Computed values

Q: What does r2SCAN give for InLaO<sub>6</sub>Te [P-31c]?
A: The highest longitudinal-optic (LO) polar mode frequency is 708 cm⁻¹.

Task: estimate the r²SCAN and r²SCAN+rVV10 result for gallium antimonide [P4<sub>2</sub>/mnm] (remark: has imaginary modes).
Answer: highest longitudinal-optic (LO) polar mode frequency 243 cm⁻¹
When GaSb (F-43m) is measured, the zone-centre LO phonon is 240 cm⁻¹ (300 K).

Task: estimate the r²SCAN and HSE06 result for MnSe [P63mc].
Answer: highest longitudinal-optic (LO) polar mode frequency 259 cm⁻¹

Q: What does r2SCAN give for Cl<sub>3</sub>La<sub>3</sub>O<sub>6</sub>U [P6<sub>3</sub>/m]?
A: The highest longitudinal-optic (LO) polar mode frequency is 589 cm⁻¹.

Q: What does r2SCAN give for Pb4Zr3TiO12 [Cm]?
A: The highest longitudinal-optic (LO) polar mode frequency is 779 cm⁻¹.

Q: What does r2SCAN give for GeO<sub>12</sub>S<sub>3</sub>Zn [R3c]?
A: The highest longitudinal-optic (LO) polar mode frequency is 1316 cm⁻¹.

Task: estimate the r²SCAN and HSE06 result for europium(II) hydride [Pnma].
Answer: highest longitudinal-optic (LO) polar mode frequency 1129 cm⁻¹

Q: What does r²SCAN+U and HSE06 give for O<sub>3</sub>S<sub>4</sub>Sr<sub>3</sub>V<sub>2</sub> [P6<sub>3</sub>]?
A: The highest longitudinal-optic (LO) polar mode frequency is 862 cm⁻¹.

Task: estimate the r2SCAN result for AgCaFTe [P4/nmm].
Answer: highest longitudinal-optic (LO) polar mode frequency 385 cm⁻¹

Q: What does r2SCAN give for Mg<sub>3</sub>SSe<sub>2</sub> [Immm]?
A: The highest longitudinal-optic (LO) polar mode frequency is 355 cm⁻¹.

Q: What does PBEsol+U give for pyrochlore ytterbium ruthenate?
A: The highest longitudinal-optic (LO) polar mode frequency is 694 cm⁻¹.

Q: What does r²SCAN and r²SCAN+rVV10 give for Tl3TaSe4 [I-43m]?
A: The highest longitudinal-optic (LO) polar mode frequency is 284 cm⁻¹.

Task: estimate the r2SCAN result for Bi<sub>2</sub>ClO<sub>4</sub>Tm [P4/mmm].
Answer: highest longitudinal-optic (LO) polar mode frequency 562 cm⁻¹

Task: estimate the r²SCAN+U and HSE06 result for fluorite-type cobalt fluoride.
Answer: highest longitudinal-optic (LO) polar mode frequency 458 cm⁻¹

Q: What does r²SCAN and r²SCAN+rVV10 give for Ga2Te3 [Imm2]?
A: The highest longitudinal-optic (LO) polar mode frequency is 241 cm⁻¹.

Task: estimate the r2SCAN result for AlO<sub>5</sub>ScSr<sub>2</sub> [Ima2].
Answer: highest longitudinal-optic (LO) polar mode frequency 874 cm⁻¹

Q: What does r2SCAN give for InF2 [C2/c]?
A: The highest longitudinal-optic (LO) polar mode frequency is 518 cm⁻¹.

Task: estimate the r²SCAN and r²SCAN+rVV10 result for Ba<sub>2</sub>O<sub>8</sub>Te<sub>3</sub> [C2/c].
Answer: highest longitudinal-optic (LO) polar mode frequency 783 cm⁻¹

Q: What does r²SCAN and r²SCAN+rVV10 give for AlCa<sub>3</sub>Sb<sub>3</sub> [Pnma]?
A: The highest longitudinal-optic (LO) polar mode frequency is 305 cm⁻¹.

Q: What does r²SCAN+U and HSE06 give for Y2FeSbO7 [Imma]?
A: The highest longitudinal-optic (LO) polar mode frequency is 778 cm⁻¹.

Task: estimate the r2SCAN result for ClFO<sub>7</sub>Pb<sub>2</sub>Se<sub>2</sub>Ti [P2<sub>1</sub>].
Answer: highest longitudinal-optic (LO) polar mode frequency 892 cm⁻¹

Task: estimate the r²SCAN+U and HSE06 result for manganese(II) metaphosphate [C2/c].
Answer: highest longitudinal-optic (LO) polar mode frequency 1360 cm⁻¹

Q: What does r²SCAN and r²SCAN+rVV10 give for MgSb [Pbca]?
A: The highest longitudinal-optic (LO) polar mode frequency is 286 cm⁻¹.

Q: What does r²SCAN+U and HSE06 give for Lu<sub>2</sub>Mn<sub>2</sub>O<sub>7</sub> [Fd-3m]?
A: The highest longitudinal-optic (LO) polar mode frequency is 719 cm⁻¹.